Computed values

[ωB97M-V/SMD//B3LYP-D4] the aqueous oxidation of the Ge-Ge bond of Ge(OH)3-GeH3 (a cluster model of germanium) by H2O2 with NH3, 3 further explicit waters, etchant at 1 mol/L, its parts already together, multistep oxidation (remark: this method missed its lab check): reactant complex (RC) electronic energy relative to infinitely separated reactants = -42.1 kJ/mol, electronic energy of TS1 (Ge–O bond formation and H transfer) relative to the separated reactants = -20.2 kJ/mol, adduct-intermediate electronic energy measured from the reactants at infinite separation = -40.9 kJ/mol, electronic energy of the exit-channel complex relative to the separated-reactant asymptote = -415.4 kJ/mol